[r2SCAN meta-GGA] Ce2AuO2 (I4/mmm): volume per atom = 20.2 Å³ per atom